Q: What does LDA give for the MgScPt (001) surface (space group Pnma, orthorhombic) (thickness t = 16.5 Å) (remark: doubtful: it includes the strain energy of another functional's geometry)?
A: The surface energy σ is 1.36 J m-2.

Q: What does r²SCAN give for the HfNiGe (100) surface (space group Pnma, orthorhombic) (thickness t = 12.9 Å)?
A: The surface energy σ is 2.41 J m-2.